{"formula": "Mg5Ir6Si", "sg": "Immm", "xc": "r²SCAN", "imaginary dielectric function ε_2 (interband only) at 3 eV": 9.9, "imaginary dielectric function ε_2 (interband only) at 5 eV": 6.1}
{"formula": "monoclinic ZnCo2Y2", "sg": "C2/c, monoclinic", "xc": "r²SCAN", "V/N [Å³ per atom]": 19}
{"formula": "hexagonal Ga2Tb", "sg": "P6/mmm, hexagonal", "xc": "r²SCAN", "color coordinate L*": 73, "CIELAB a*": -1, "colour coordinate b*": 1, "CIELAB chroma": 1}
{"formula": "Sr2GeAsP", "sg": "P21/m", "xc": "r²SCAN+rVV10", "electronic DOS at the Fermi energy [per eV per atom]": 0.28}
{"formula": "monoclinic Cu2PtMg8", "sg": "C2/m, monoclinic", "xc": "r²SCAN", "width of the hyperbolic region [eV]": 0.00, "mean imaginary part of the interband dielectric function from 800 to 2500 nm": 42}
{"formula": "hexagonal GaCu2Mg", "sg": "P6_3/mmc, hexagonal", "xc": "r²SCAN", "mean Bader basin volume V_Bader of Mg [Å^3]": 5.9, "mean Bader basin volume V_Bader of Cu [Å^3]": 17.6, "mean Bader basin volume V_Bader of Ga [Å^3]": 17.6}
{"formula": "monoclinic PtHf2As", "sg": "P2_1/m, monoclinic", "xc": "r²SCAN", "reflectivity (450 nm) [%]": 43, "reflectivity (550 nm) [%]": 42, "reflectivity (633 nm) [%]": 42, "reflectivity (650 nm) [%]": 42}
{"formula": "hexagonal NiGaCm3S7", "sg": "P6_3, hexagonal", "xc": "r²SCAN", "V/N [Å³ per atom]": 21}
{"formula": "orthorhombic CuCaBaF6", "sg": "Imma, orthorhombic", "xc": "r²SCAN", "elastic stiffness constant C11 [GPa]": 144, "elastic stiffness constant C12 [GPa]": 52.6, "elastic stiffness constant C13 [GPa]": 66.8, "elastic stiffness constant C22 [GPa]": 85.7, "elastic stiffness constant C23 [GPa]": 35.3, "elastic stiffness constant C33 [GPa]": 155}
{"formula": "trigonal In2Pt3NiLa2", "sg": "P3m1, trigonal", "xc": "r²SCAN", "reflectivity (450 nm) [%]": 43, "reflectivity (550 nm) [%]": 47, "reflectivity (633 nm) [%]": 50, "reflectivity (650 nm) [%]": 52}
{"formula": "monoclinic VHSe", "sg": "P2_1/m, monoclinic", "xc": "r²SCAN+rVV10", "imaginary dielectric function ε_2 (interband only) at 0.5 eV": 27, "imaginary dielectric function ε_2 (interband only) at 0.75 eV": 18, "imaginary dielectric function ε_2 (interband only) at 1 eV": 20, "imaginary dielectric function ε_2 (interband only) at 1.25 eV": 8.9, "imaginary dielectric function ε_2 (interband only) at 1.5 eV": 8.5, "imaginary dielectric function ε_2 (interband only) at 2 eV": 7.4}
{"formula": "SrY3Zn4", "sg": "P4/mmm", "xc": "r²SCAN", "remark": "metallic, and in good metals electrons carry most of the heat", "Pugh ratio (K/G)": 1.74, "longitudinal sound velocity [km/s]": 4.23, "transverse acoustic velocity [km/s]": 2.41, "v_m [km/s]": 2.68, "Debye temperature θ_D [K]": 277, "minimum phonon thermal conductivity [W/m-K]": 0.61}
{"formula": "Na5NbO5", "sg": "C2/c", "xc": "r²SCAN", "electron effective mass along [010] [m₀]": 0.52, "m_e* at 10° from the ab-plane normal [m₀]": 0.60, "effective mass of electrons at an angle of 10° to the crystallographic a axis [m₀]": 0.63}
{"formula": "CdInSbTe", "sg": "R3m", "xc": "r²SCAN+rVV10", "conduction-band density-of-states effective mass [m₀]": 0.044, "conduction band effective density of states N_c at room temperature [cm⁻³]": 2.3e+17, "energy distance from the lowest conduction band to the next [eV]": 0.86, "effective mass of holes [m₀]": 0.37, "m_h* (DOS) [m₀]": 0.87, "N_V (300 K) [cm⁻³]": 2e+19}
{"formula": "Sc2Cu2Si3", "sg": "Cmcm", "xc": "r²SCAN", "bulk modulus B [GPa]": 125}
{"formula": "orthorhombic Ag4BaSe3", "sg": "Cmcm, orthorhombic", "xc": "r²SCAN + SOC", "VB spin splitting [meV]": 0.00, "linear-in-k valence-band spin-splitting parameter [eV Å]": 0.00, "spin-splitting energy ΔE (CB) [meV]": 0.00, "linear spin-splitting coefficient of the conduction band [eV Å]": 0.00}